formula; system; theory; energy of mixing from GeS and GeTe as such sheets [meV/atom]
ordered GeTe0.5S0.5; atomically thin sheet; MACE-MPA-0 (machine-learned potential); 17.06